First-principles data

[r2SCAN] Pt5Cu2 (C2/c): bare conduction-electron plasma energy E_p = 3.33 eV, minimum unscreened plasma energy over polarizations = 2.90 eV, plasmonic figure of merit −ε′/ε″ at 633 nm = 0.67, percentage of solar radiation absorbed by an opaque slab = 27 %, visible transmittance T_vis at a film thickness of 10 nm = 19 %, spectral extent of optical hyperbolicity = 0.00 eV
[r2SCAN] Al6Ga12W (R-3): Al 3p PDOS per atom integrated over occupied states = 2.0, aluminum 3p band centre (filled states only, Fermi level at zero) = -4.41 eV
[r2SCAN] KTcS2O8 (R-3): technetium site moment = 1.23 μ_B
[r2SCAN+U] Ta2TiO6 (C2/m): conduction-band effective mass = 1.30 m_e